## trigonal ZnMg2O3 [P-3m1], neutral vacant oxygen site
r²SCAN results
vacancy-induced change in total magnetic moment: 0.00 μ_B

## tetragonal ReKO4 [I4_1/a], neutral vacant oxygen site
r2SCAN+rVV10 results
vacancy-induced change in total magnetic moment: 0.00 μ_B

## NiGaSn [Cmce], neutral Ni vacancy
r²SCAN results
vacancy-induced change in total magnetic moment: 0.00 μ_B

## tetragonal AgCuPr2 [P4/mmm], neutral vacant copper site
r²SCAN results
remark: 4f moments left out
vacancy-induced change in total magnetic moment: 0.00 μ_B

## 2H-BaMnO3 [P63/mmc], neutral O vacancy
r²SCAN results
vacancy-induced change in total magnetic moment: 0.00 μ_B

## tetragonal BeAg2SiTe4 [I-4], neutral vacant tellurium site
r2SCAN+rVV10 results
vacancy-induced change in total magnetic moment: 0.00 μ_B

## tetragonal AgCuMg2 [P4/mmm], neutral vacant copper site
r²SCAN results
vacancy-induced change in total magnetic moment: 0.00 μ_B

## orthorhombic GaCd2AgTe2S2 [Fmm2], neutral vacant cadmium site
r2SCAN+rVV10 results
vacancy-induced change in total magnetic moment: 0.00 μ_B

## monoclinic IrS4 [P2_1/c], neutral vacant iridium site
r²SCAN results
vacancy-induced change in total magnetic moment: 0.00 μ_B

## tetragonal ZnCd2Hg2Te5 [I-4m2], neutral vacant cadmium site
r2SCAN+rVV10 results
vacancy-induced change in total magnetic moment: 0.00 μ_B

## m-HfO2, neutral vacant hafnium site
r²SCAN results
vacancy-induced change in total magnetic moment: 0.00 μ_B

## YThN2 [P4/mmm], neutral N vacancy
r²SCAN results
vacancy-induced change in total magnetic moment: 0.00 μ_B